[optB88-vdW] NbMoSe₃Te, 2D form (remark: doubtful): E_vac − E_F = 5.8 eV
[rSCAN] HfTa₂TiO₈ in Pm, P = 8 GPa: density of states within about 0.4 eV of the Fermi energy = 0.352 states/eV per atom, spin polarization near the Fermi level = 40.01 %, maximum atom-resolved spin moment = 0.617 μB
[LAK] MgLu2O4 in I4/mmm, on the lattice of MgSc2O4: CBM effective mass = 0.39 m₀
[GFN1-xTB (tight binding)] 2H-gallium(III) phosphide: C44 = 31.52 GPa